First-principles data

Calculations on a sheet of In2Si2Te5S with DFT (PBEsol) (remark: doubtful) yield an ionization potential of 5.2 eV. With DFT (PBEsol), we obtain for a (100)-cut slab of CaAl2Se4 (about 7 Å thick (on the ordered crystal's own axes), with S for the outermost Se) an ionization potential of 6.4 eV.